{"formula": "3C-SiC", "sg": "F-43m", "case": "B on Si's site next to interstitial H, 3C polytype, charge 0, C3v symmetry", "xc": "PBEsol at r2SCAN's lattice", "H–C bond length at the defect [Å]": 1.101, "B–H bond length at the defect [Å]": 1.548}